First-principles data

compound & space group & method & result \\
\hline
Mg₂ZrPd₈ & C2/m & r2SCAN meta-GGA & mean Bader basin volume (Mg) 5.6 Å³; mean Bader basin volume (Zr) 12.4 Å³; mean Bader basin volume (Pd) 18.6 Å³ \\
CrIr₃ & Pmmn & r2SCAN meta-GGA & mean Bader basin volume (Cr) 8.8 Å³; mean Bader basin volume (Ir) 15.4 Å³ \\